1. low-density a-InGaZnO₄ (ρ = 5.53 g/cm³), Ga atom (bonded to 4 O at 1.82 to 1.86 Å), melt-quench model no. 3, without defects: DFT-r2SCAN (remark: such values missed their lab check; a learned potential made the glass) quadrupole coupling C_Q of ⁷¹Ga 22.1 MHz, field-gradient asymmetry η 0.36